DFT results

Task: estimate the HISS result for LaRuIn5 in P4/mmm, tetragonal.
Answer: electronic density of states near the Fermi level (within about 0.4 eV) 0.333 states/eV per atom

Q: What does r2SCAN give for a (110)-oriented NbMo2 surface in I4/mmm, tetragonal (t_film = 9.0 Å)?
A: The average nearest-neighbor distance is 2.661 angstrom, the geometric slab thickness excluding atomic radii is 6.779 angstrom and the minimum nearest-neighbour distance is 2.622 angstrom.

Task: estimate the MACE-MPA-0+D3(BJ) (machine-learned potential) result for a sheet of ScSb5Se3Te6 in Cm, monoclinic (1L nanosheet).
Answer: cleavage energy Ecl 0.42 J m-2

Q: What does r2SCAN give for Pb4Sn3S5Se2 in Cm, monoclinic?
A: The lattice parameter a is 7.303 angstrom, the unit-cell parameter b is 4.218 angstrom and the cell length c is 24.22 angstrom.

Q: What does rev-vdW-DF2 give for In2Ga2TeSe2S in Pm, monoclinic?
A: The volume per atom is 28.2 Å3/atom.

Q: What does OFR2 give for Sb at the Al position in D0c Pt3Al (on 1 of 8 sublattice sites) (remark: doubtful: it includes the strain energy of another functional's geometry)?
A: The substitution energy E_sub is 2.01 eV.

Task: estimate the r2SCAN result for Pt4In7Fe in Amm2 (middle pair).
Answer: electronic density of states near the Fermi level (within about 0.4 eV) 0.441 states/eV per atom, spin polarisation near the Fermi level -24.56 %, total magnetization of the cell 6.273 μB and maximum atom-resolved spin moment 3.410 μB

Task: estimate the SevenNet-l3i5 (machine-learned potential) result for Pd4Hg3 in Immm, orthorhombic.
Answer: volume per atom 17.8 Å3/atom

Task: estimate the LDA result for Ba2Al in P-62m (remark: doubtful: it includes the strain energy of another functional's geometry).
Answer: E_f -0.03 eV atom⁻¹

Q: What does r2SCAN give for Sb at the Mg position in α-dimagnesium tricarbide (on 1 of 12 sublattice sites)?
A: The lattice parameter a is 5.248 angstrom, the unit-cell parameter b is 6.704 angstrom, the cell length c is 3.748 angstrom and the volume change per atom is 5.297 %.

Q: What does LDA give for neutral Ta on the Mo site in Ta2WMoN4 in P3m1, trigonal (32 atoms per supercell, pure elements as reference) (remark: doubtful: it includes the strain energy of another functional's geometry)?
A: The formation energy is -1.42 eV.

Task: estimate the HSE06 result for BaPo in Fm-3m.
Answer: volume per atom 46.3 Å3/atom

Q: What does WC give for BaIrIn2 in Cmcm?
A: The electronic density of states near the Fermi level (within about 0.2 eV) is 0.527 states/eV per atom.

Q: What does rev-vdW-DF2 give for Au5Zn2Al2 in C2/m, monoclinic?
A: The calculated E_gap is 0.00 eV.

Q: What does LDA give for a (110)-oriented MgNi2Al surface in Fm-3m, cubic (t_film = 6.2 Å)?
A: The work function φ is 4.24 eV.

Task: estimate the r2SCAN result for NiBiF5 in C2/c (remark: not the ground state).
Answer: maximum atom-resolved spin moment 1.756 μB